Task: estimate the DFT (r2SCAN) result for BaSc3Ru2Ge (I4/mmm).
Answer: bulk modulus 26 GPa

Q: What does DFT (r2SCAN) give for Zr4MoC5 (I4/m)?
A: The bulk modulus is 251 GPa.